Simulation summary

When FeCo3 (Pm-3m, no. 221) is calculated with GGA-PBEsol, the average DOS within approximately ±0.2 eV of the Fermi level is 1.109 states/eV per atom, the electron spin polarization in an energy window around EF is -52.34 %, the Hill shear modulus is 99.25 GPa, the polycrystalline Young's modulus (Hill) is 259.4 GPa, the elastic stiffness constant C11 is 293.9 GPa and the elastic stiffness constant C12 is 188.1 GPa. When α-quartz SiO2 (P3221) (+2% uniaxial strain along [0001], other dimensions held) is calculated with WC, the strain-induced change in total energy is 1.224 meV atom⁻¹ and the applied uniaxial stress (σ > 0 for tension) is 1.787 GPa. We ran GGA-PBEsol on In6P5Sb (Cm) (-1% uniaxial strain along [100]) and found that its maximum distance from P to its first-shell neighbors is 2.594 Å and its average strain perpendicular to the loading direction is 0.350 %. We ran GFN1-xTB (tight binding) on Ge2Si (Pmn21, no. 31) (under uniaxial strain of -4.5% in the [001] direction) and found that its mean atomic volume is 23.2 Å^3/atom. When TiPbCSn (P3m1, no. 156) is calculated with RPBE, the average DOS within approximately ±0.2 eV of the Fermi level is 0.718 states/eV per atom, the electron spin polarization in an energy window around EF is 12.74 % and the maximum spin magnetic moment on a single atom is 1.118 μB. We ran r2SCAN+rVV10 on PbGe3S4 (Pm, no. 6) and found that its mh* (harmonic average over directions) is 1.212 mₑ. We ran PET-OMat-S (machine-learned potential) on Ba2Fe4P3Br3 (Amm2) and found that its Hill shear modulus is 11.29 GPa, its polycrystalline Young's modulus (Hill) is 30.30 GPa, its polycrystalline Poisson's ratio ν (Hill average) is 0.342, its longitudinal wave velocity of the polycrystalline aggregate is 3.119 km/s, its transverse sound velocity vt of the polycrystalline aggregate is 1.529 km/s and its elastic Debye temperature θD is 177.8 K. We ran GGA-PBEsol on Ti2WMoSi4 (Pmm2) (+1.5% biaxial strain in the (001) plane) and found that its unit cell dimension a is 3.095 Å, its b lattice parameter is 8.126 Å, its unit cell dimension c is 4.619 Å, its D_calc is 6.973 g/cm³, its mean nearest-neighbor separation is 2.622 Å and its shortest W–neighbor distance in the first coordination shell is 2.613 Å.